Calculated properties

formula  space group  method  result
HfZrCrMn₃  R3m, rhombohedral  PBEsol+DMFT  largest screened d-shell local moment in the paramagnetic phase 0.716 Bohr magnetons; largest equal-time local magnetic moment of any d shell 2.154 Bohr magnetons; QP mass enhancement 1.669
Sc6BiSe3  P21/m  r2SCAN  closest atom–atom distance 2.590 Å